First-principles data

a (010)-oriented Ag3Cd2ScSn12Te18 surface (P2/m) was studied in r²SCAN, where its surface energy equals 0.3 J/m².